formula, symmetry, theory, result, observed
rhombohedral BaNb2O3(PO4)2, "R-3c, rhombohedral", r²SCAN, frequency of the most intense Raman mode 318 cm⁻¹; percentage share of the strongest Raman line in the spectrum's area 20; scattering efficiency of the strongest Raman line 230 ×10⁻⁹ per cm per sr; sum of the scattering efficiencies of all Raman lines 1200 ×10⁻⁹ per cm per sr; average electronic contribution to the dielectric constant 3.80, -
monoclinic Ag5AuF4, "Cm, monoclinic", r²SCAN, frequency of the most intense Raman mode 82 cm⁻¹; percentage share of the strongest Raman line in the spectrum's area 29; scattering efficiency of the strongest Raman line 4100 ×10⁻⁹ per cm per sr; sum of the scattering efficiencies of all Raman lines 14000 ×10⁻⁹ per cm per sr; average electronic contribution to the dielectric constant 5.94, -
gamma-Ca2SiO4, -, r²SCAN, frequency of the most intense Raman mode 811 cm⁻¹; percentage share of the strongest Raman line in the spectrum's area 34; scattering efficiency of the strongest Raman line 27 ×10⁻⁹ per cm per sr; sum of the scattering efficiencies of all Raman lines 80 ×10⁻⁹ per cm per sr; average electronic contribution to the dielectric constant 2.82, -
rhombohedral Sr7Zr(BO3)6, "R-3, rhombohedral", r²SCAN, frequency of the most intense Raman mode 283 cm⁻¹; percentage share of the strongest Raman line in the spectrum's area 13; scattering efficiency of the strongest Raman line 21 ×10⁻⁹ per cm per sr; sum of the scattering efficiencies of all Raman lines 160 ×10⁻⁹ per cm per sr; average electronic contribution to the dielectric constant 3.00, -
epsilon-Bi2O3, Pccn, r²SCAN, frequency of the most intense Raman mode 280 cm⁻¹; percentage share of the strongest Raman line in the spectrum's area 28; scattering efficiency of the strongest Raman line 780 ×10⁻⁹ per cm per sr; sum of the scattering efficiencies of all Raman lines 2800 ×10⁻⁹ per cm per sr; average electronic contribution to the dielectric constant 5.13, -
Sr4As2O, I4/mmm, r²SCAN+rVV10 and r²SCAN, frequency of the most intense Raman mode 97 cm⁻¹; percentage share of the strongest Raman line in the spectrum's area 50; scattering efficiency of the strongest Raman line 260 ×10⁻⁹ per cm per sr; sum of the scattering efficiencies of all Raman lines 530 ×10⁻⁹ per cm per sr; average electronic contribution to the dielectric constant 6.72, -
NASICON-type SrTi4(PO4)6, -, r²SCAN, frequency of the most intense Raman mode 1000 cm⁻¹; percentage share of the strongest Raman line in the spectrum's area 12; scattering efficiency of the strongest Raman line 170 ×10⁻⁹ per cm per sr; sum of the scattering efficiencies of all Raman lines 1400 ×10⁻⁹ per cm per sr; average electronic contribution to the dielectric constant 3.57, -
molybdenite (MoS2), "P6_3/mmc, hexagonal", r²SCAN+rVV10 and r²SCAN, frequency of the most intense Raman mode 384 cm⁻¹; percentage share of the strongest Raman line in the spectrum's area 54; scattering efficiency of the strongest Raman line 2300 ×10⁻⁹ per cm per sr; sum of the scattering efficiencies of all Raman lines 4400 ×10⁻⁹ per cm per sr; average electronic contribution to the dielectric constant 11.72, "electronic permittivity = 6.25 (2H, along c, infrared reflectivity)"
orthorhombic BiO(NO3), "Aem2, orthorhombic", r²SCAN+rVV10 and r²SCAN, frequency of the most intense Raman mode 84 cm⁻¹; percentage share of the strongest Raman line in the spectrum's area 26; scattering efficiency of the strongest Raman line 420 ×10⁻⁹ per cm per sr; sum of the scattering efficiencies of all Raman lines 1600 ×10⁻⁹ per cm per sr; average electronic contribution to the dielectric constant 4.05, -
HfTeO5, C2/c, r²SCAN, frequency of the most intense Raman mode 892 cm⁻¹; percentage share of the strongest Raman line in the spectrum's area 50; scattering efficiency of the strongest Raman line 340 ×10⁻⁹ per cm per sr; sum of the scattering efficiencies of all Raman lines 680 ×10⁻⁹ per cm per sr; average electronic contribution to the dielectric constant 4.12, -
BiAl(BO3)2, C2, r²SCAN, frequency of the most intense Raman mode 261 cm⁻¹; percentage share of the strongest Raman line in the spectrum's area 21; scattering efficiency of the strongest Raman line 92 ×10⁻⁹ per cm per sr; sum of the scattering efficiencies of all Raman lines 440 ×10⁻⁹ per cm per sr; average electronic contribution to the dielectric constant 2.97, -
orthorhombic CaSc2O4, "Pnma, orthorhombic", r²SCAN, frequency of the most intense Raman mode 545 cm⁻¹; percentage share of the strongest Raman line in the spectrum's area 13; scattering efficiency of the strongest Raman line 42 ×10⁻⁹ per cm per sr; sum of the scattering efficiencies of all Raman lines 320 ×10⁻⁹ per cm per sr; average electronic contribution to the dielectric constant 4.21, -
tetragonal Ba2MoO5, "I4mm, tetragonal", r²SCAN, frequency of the most intense Raman mode 332 cm⁻¹; percentage share of the strongest Raman line in the spectrum's area 28; scattering efficiency of the strongest Raman line 230 ×10⁻⁹ per cm per sr; sum of the scattering efficiencies of all Raman lines 820 ×10⁻⁹ per cm per sr; average electronic contribution to the dielectric constant 3.43, -
monoclinic PdSeO3, "P2_1/m, monoclinic", r²SCAN+rVV10 and r²SCAN, frequency of the most intense Raman mode 280 cm⁻¹; percentage share of the strongest Raman line in the spectrum's area 29; scattering efficiency of the strongest Raman line 1100 ×10⁻⁹ per cm per sr; sum of the scattering efficiencies of all Raman lines 3900 ×10⁻⁹ per cm per sr; average electronic contribution to the dielectric constant 4.82, -
Ag2TeS3, Cc, r²SCAN, frequency of the most intense Raman mode 353 cm⁻¹; percentage share of the strongest Raman line in the spectrum's area 39; scattering efficiency of the strongest Raman line 15000 ×10⁻⁹ per cm per sr; sum of the scattering efficiencies of all Raman lines 39000 ×10⁻⁹ per cm per sr; average electronic contribution to the dielectric constant 7.87, -
Heusler Ni2VAl, -, r²SCAN, frequency of the most intense Raman mode 126 cm⁻¹, -
orthorhombic Zr2MoO4(PO4)2, "Pbcn, orthorhombic", r²SCAN, frequency of the most intense Raman mode 986 cm⁻¹; percentage share of the strongest Raman line in the spectrum's area 15; scattering efficiency of the strongest Raman line 120 ×10⁻⁹ per cm per sr; sum of the scattering efficiencies of all Raman lines 770 ×10⁻⁹ per cm per sr; average electronic contribution to the dielectric constant 3.11, -
monoclinic CuAsO2, "C2, monoclinic", r²SCAN, frequency of the most intense Raman mode 772 cm⁻¹; percentage share of the strongest Raman line in the spectrum's area 33; scattering efficiency of the strongest Raman line 1000 ×10⁻⁹ per cm per sr; sum of the scattering efficiencies of all Raman lines 3100 ×10⁻⁹ per cm per sr; average electronic contribution to the dielectric constant 4.70, -
SrAg2SnSeS3, P1, r²SCAN+rVV10 and r²SCAN, frequency of the most intense Raman mode 336 cm⁻¹; percentage share of the strongest Raman line in the spectrum's area 35; scattering efficiency of the strongest Raman line 4700 ×10⁻⁹ per cm per sr; sum of the scattering efficiencies of all Raman lines 13000 ×10⁻⁹ per cm per sr; average electronic contribution to the dielectric constant 6.71, -
Ba2Cu2O3, C2/m, r²SCAN, frequency of the most intense Raman mode 252 cm⁻¹; percentage share of the strongest Raman line in the spectrum's area 45; scattering efficiency of the strongest Raman line 390 ×10⁻⁹ per cm per sr; sum of the scattering efficiencies of all Raman lines 870 ×10⁻⁹ per cm per sr; average electronic contribution to the dielectric constant 4.21, -
tetragonal MgBeSn2P4, "I-4, tetragonal", r²SCAN, frequency of the most intense Raman mode 289 cm⁻¹; percentage share of the strongest Raman line in the spectrum's area 37; scattering efficiency of the strongest Raman line 6900 ×10⁻⁹ per cm per sr; sum of the scattering efficiencies of all Raman lines 19000 ×10⁻⁹ per cm per sr; average electronic contribution to the dielectric constant 9.18, -
monoclinic KH4C2PO6, "P2_1, monoclinic", r²SCAN, frequency of the most intense Raman mode 2492 cm⁻¹; percentage share of the strongest Raman line in the spectrum's area 11; scattering efficiency of the strongest Raman line 30 ×10⁻⁹ per cm per sr; sum of the scattering efficiencies of all Raman lines 280 ×10⁻⁹ per cm per sr; average electronic contribution to the dielectric constant 2.31, -
kagome FeSn, P6/mmm, r²SCAN, frequency of the most intense Raman mode 145 cm⁻¹, -
Ag2PdP2O7, C2/c, r²SCAN, frequency of the most intense Raman mode 371 cm⁻¹; percentage share of the strongest Raman line in the spectrum's area 23; scattering efficiency of the strongest Raman line 1200 ×10⁻⁹ per cm per sr; sum of the scattering efficiencies of all Raman lines 5100 ×10⁻⁹ per cm per sr; average electronic contribution to the dielectric constant 3.78, -